Computed values

the first transition state in the aqueous cleavage of the In-O bond of In(OH)2(H2O)-OSn(OH)3 (a cluster model of an oxide of In, Ga, Zn or Sn, such as IGZO or ITO) by H3PO4, 3 further explicit waters, etchant at 1 mol/L, a path on which the metal first binds the new group; at this point: In-O forms
functional: B3LYP-D4/C-PCM
In–O(leaving group) distance: 2.205 Å
magnitude of the imaginary vibrational frequency: 78 cm⁻¹
incipient In–O bond length: 3.010 Å
bond angle between the attacking and departing groups: 87 °

the aqueous oxidation of the Ge-Si bond of GeH2(SiH3)-SiH3 (a cluster model of SiGe) by H2O2, 3 further explicit waters, etchant at 1 mol/L, an alternative to the lowest path found, one-step oxidation
functional: ωB97M-V/C-PCM//B3LYP-D4
remark: this method missed its lab check; ωB97M-V's barriers for Ge and SiGe are far above those from measured etch rates
Gibbs energy of activation at 25 °C taken as the largest increase from the reactants or any preceding minimum: 148.3 kJ mol⁻¹

argutite (germanium dioxide), Zn substituting for Ge (Zn_Ge), charge -2, atom: Ge with 6 O at 1.81 to 1.93 Å, 2.8 Å from the defect
functional: PBEsol ΔSCF on r²SCAN geometries
remark: such values missed their lab check
Ge 2p binding energy shift with respect to the pristine bulk: -0.90 eV

a shorted capacitor of wurtzite Al0.67Sc0.33N (0001) between N-ended WN(0001) electrodes, 8 cation planes thick, ordered alloy with zigzag chains of the rarer cation, NiAs-type WN strained to fit the film, abrupt single-domain model
functional: LDA on r²SCAN+rVV10 geometries
remark: the same calculation in HSE06 missed its lab check; an electrode reconstructed; a band edge is near the Fermi level in r2SCAN+rVV10, so carriers may spill into the film
electron Schottky barrier height with polarization pointing away from the interface: 2.22 eV
φBn at the interface where P points from the film into the electrode: 2.57 eV
p-type Schottky barrier with polarisation pointing away from the interface: 0.59 eV
hole barrier height for polarization directed toward the interface: 0.23 eV

amorphous 2:1:1 indium-gallium-zinc oxide, O atom (bonded to 2 In and 1 Ga; 2.65 Å from the defect) at interstitial H (charge -1; as a hydroxyl; nearest metals Ga at 2.4 Å, In at 2.7 Å, In at 2.7 Å, In at 2.8 Å and In at 2.8 Å)
functional: r2SCAN
remark: such values missed their lab check; a learned potential made the glass; metals trap two of the electrons, and in HSE06 such forms are almost never as stable as charge +1
¹⁷O C_Q: 5.12 MHz
quadrupolar asymmetry: 0.73

amorphous In-Zn oxide (In:Zn = 1:2), O vacancy (charge +1; the missing O was bonded to 2 In and 1 Zn; nearest metals Zn at 1.7 Å, In at 2.1 Å, In at 2.1 Å, Zn at 2.9 Å and Zn at 3.2 Å)
functional: HSE06 on r²SCAN geometries
remark: not checked against measurements; a learned potential made the glass; this form is never the stable one in HSE06
RMS field spread σB of the whole In, Ga and H EPR hyperfine pattern about its center of gravity: 79.4 mT
standard deviation of the full EPR spectrum due to In, Ga and H hyperfine splittings excluding the largest-contributing nucleus: 17.8 mT
spin delocalization (participation ratio, fraction of the ~160-atom cell): 0.081

wz-GaN with a cation-site Gd concentration of 33.3%, stress-free, one quasi-random Ga32Gd16N48 cell, lowest unconstrained path found for polarization reversal in 48 formula units
functional: r²SCAN+rVV10
remark: not checked against measurements
polarization switching barrier: 49.4 meV per formula unit

bare Ru(0001) slab, reaction HfCl4 → HfCl3* + Cl* at a full inhibitor layer of acetylacetone (enol) (bound by Hacac → C5H7O2* + ½ H2; 2.5 per nm²), less one molecule per cell,, 1.57 nm² cell, gas at 10 Pa
functional: transition-state theory on rev-vdW-DF2//r²SCAN+rVV10
remark: not checked against measurements; with estimated vibrations
log10 of the net turnover frequency in s⁻¹ at 150 °C, neglecting competing reactions: 4.2
log10 of the net turnover frequency in s⁻¹ at 250 °C, neglecting competing reactions: 4.1
log10 of the net turnover frequency in s⁻¹ at 350 °C, neglecting competing reactions: 2.5

an O vacancy with added N near the interface of amorphous Al2O3 on bixbyite In2O3(001), 1.9 Å into the amorphous Al2O3 from interface 1
functional: HSE06
remark: one site in one model; this method missed its lab check
Fermi contact coupling of 14N at the atom carrying the most spin, charge state 0: 24.2 MHz

a free-standing (001) film of 6 cation layers cut from anatase (I41/amd) TiO2, 2×2 cell, with 3 HCl taken up on each face per 57 Å² cell
functional: PBEsol on r²SCAN+rVV10 geometries
remark: not checked against measurements; sensitive to the arrangement of H
magnitude of the vacuum potential step across the slab: 0.03 eV

Si0.5Ge0.5(100)-(2×1), with one Cl on each dimer atom versus amorphous SiO2 with 4.1 OH per nm², initial uptake of SiHCl3 with no inhibitor, precursor at 10 Pa
functional: transition-state theory on optB88-vdW//r²SCAN+rVV10 (no better than guessing on published processes)
remark: r2SCAN+rVV10 missed its lab check on sticking probabilities; first steps on ideal surfaces, not a film's selectivity; one patch of a glass that a learned potential made; the limits are for a further step that takes 1 s or no time; the slab has a lower form; this approach missed its lab check on selectivity; uptake on Cl-terminated SiGe may be too low
lower bound on log10 S at 400 °C (S being the uptake rate on Cl-terminated SiGe divided by that on SiO2): -19.2
lower bound on log10 S at 500 °C (S being the uptake rate on Cl-terminated SiGe divided by that on SiO2): -18.2
lower bound on log10 S at 600 °C (S being the uptake rate on Cl-terminated SiGe divided by that on SiO2): -17.5
upper bound of the log10 uptake rate on chlorine-terminated SiGe relative to SiO2 at 400 °C: -7.9
upper bound of the log10 uptake rate on chlorine-terminated SiGe relative to SiO2 at 500 °C: -6.7
upper bound of the log10 uptake rate on chlorine-terminated SiGe relative to SiO2 at 600 °C: -5.7

zinc and titanium co-doped GaN, hexagonal BN-like polymorph with planarity enforced, 8.33% and 8.33% of cation sites respectively, stress-free, one quasi-random Ga40Zn4Ti4N48 cell
functional: HSE06 on r²SCAN+rVV10 geometries
remark: not checked against measurements
valence band edge relative to the wurtzite VBM, with levels aligned at the anions: 0.29 eV
CBM relative to wurtzite CBM (aligned at the anions): 0.25 eV

monoclinic IGZO (InGaZnO4) [No. 10], Rh substituting for Ga (Rh_Ga), with its cations ordered, net spin 0 μB at charge +2 and 1 μB at charge +1
functional: HISS
remark: from an extrapolated curve; such barriers missed their lab check, and real ones can be far lower
Eb,n (classical, CC diagram, q = +2 before capture): 0.55 eV

amorphous Ga-Zn oxide (Ga:Zn = 2:1), O atom (bonded to 2 Ga and 2 Zn; to 2 Ga and 1 Zn without the defect; 3.64 Å from the defect) at an O vacancy holding one H (charge -1; as H on metal; the missing O was bonded to 2 Ga and 1 Zn; nearest metals Ga at 1.3 Å, Ga at 2.0 Å, Zn at 2.1 Å, Ga at 3.1 Å and Ga at 3.3 Å)
functional: LAK on r²SCAN geometries
remark: such values missed their lab check; a learned potential made the glass; metals trap two of the electrons, and in HSE06 such forms are almost never as stable as charge +1
¹⁷O C_Q: 2.89 MHz

α-quartz silica, N interstitial defect (N_i), in its lowest form at each charge
functional: HSE06
remark: the supercell may bias an open shell's anisotropy; not checked against measurements
CTL (0/-1) referenced to the valence band edge, cell volume changed hydrostatically by -1.5%: 4.914 eV
CTL (0/-1) referenced to the valence band edge, cell volume changed hydrostatically by +1.5%: 5.030 eV
thermodynamic transition level ε(0/-1) relative to the valence band maximum under -2% biaxial strain in the (001) plane: 4.893 eV
thermodynamic transition level ε(0/-1) relative to the valence band maximum under +2% biaxial strain in the (001) plane: 5.071 eV
CTL (0/-1) from the valence band edge at -1% strain, [100] uniaxial loading, most favourable orientation: 4.933 eV
CTL (0/-1) from the valence band edge at +1% strain, [100] uniaxial loading, most favourable orientation: 4.933 eV

(Ga, V) co-doped monoclinic ZrO2 (P21/c) with 6.25% Ga and 6.25% V on the cation sites, stress-free, one quasi-random Zr28Ga2V2O64 cell
functional: LDA
remark: not checked against measurements
min(apc, bpc, cpc): 5.053 Å
intermediate pseudocubic lattice parameter: 5.123 Å
longest pseudocubic lattice constant: 5.259 Å

cristobalite-like germanium diselenide [No. 122], La substituting for Ge (La_Ge)
functional: r²SCAN+rVV10 with HSE06 band edges + a polaron self-interaction correction
remark: a charge may not be stable; this method missed its lab check on levels
ZPL (e⁻ capture at q = 0): 1.49 eV
Franck–Condon shift for electron capture at charge 0: 0.62 eV
mean phonon energy ħω for electron capture at q = 0: 16 meV
S (Huang–Rhys, lower bound) for e⁻ capture at q = 0: 39.9
classical nonradiative multiphonon (NMP) barrier for electron capture in charge state 0: 0.31 eV
PL FWHM (300 K, electron capture, initial charge 0): 0.43 eV

Ti-site Cu in amorphous Ru50Ti50, mean over sites
functional: PBEsol on r²SCAN geometries
remark: not checked against measurements; a learned potential made the glass; only 1 site gave a value
substitution energy relative to bulk Cu and bulk Ti: 1.01 eV

a 4-layer stack of WS2 in AbA BcB CbC AcA stacking, sites lettered from the bottom, anions in capitals
functional: rev-vdW-DF2
remark: not checked against measurements
valence band edge referenced to the upper vacuum level: -5.337 eV
conduction band edge Ec relative to the vacuum level on the upper side: -4.218 eV

gas-phase reaction FeCpH(CO)2 → FeCpH(CO) + CO
functional: PBE0-D3(BJ)
remark: this method missed its lab check
BDE at 298 K: 170.9 kJ mol⁻¹
ΔS_rxn at 298 K and 1 bar: 183 J/(mol K)

two-atom system of uncharged O and Cu in free space, lowest electronic state found, relative to the separate atoms
functional: scalar-relativistic CCSD(T)
remark: not checked against measurements
interatomic potential energy U(r) at r = 0.125 Å: 11085.3 eV
interatomic potential energy U(r) at r = 0.15 Å: 7988.3 eV
interatomic potential energy U(r) at r = 0.2 Å: 4519.3 eV
interatomic potential energy U(r) at r = 0.25 Å: 2808.8 eV
interatomic potential energy U(r) at r = 0.3 Å: 1880.5 eV
interatomic potential energy U(r) at r = 0.35 Å: 1311.3 eV

otherwise clean GaN(10-10), band of the bend of NH bonded to three Ga (2 modes per cell) at the reacting site before the step H* + H* → H2(g) (at two bonded surface atoms (Ga-H and N-H)), 1.3 nm² cell
functional: PBEsol
remark: not checked against measurements; rough, from few k-points
infrared band strength per cell, summed over the two in-plane axes: 230 km/mol

electron-attachment-induced cleavage of vapor-phase Nb(O)H into neutral NbH and the atomic oxygen anion
functional: CCSD(T)//ωB97X-D3(BJ)
remark: not checked against measurements; some of this molecule's thresholds have a large triples correction
0 K thermochemical threshold energy: 6.37 eV

CH3CO/Ir(111)
functional: rev-vdW-DF2
closest C(ads)–Ir(surf) contact: 1.98 Å
closest O(ads)–Ir(surf) contact: 2.14 Å
length of the C–H bond in the adsorbed state: 1.10 Å
adsorbate C–C bond length: 1.50 Å
length of the C–O bond in the adsorbed state: 1.27 Å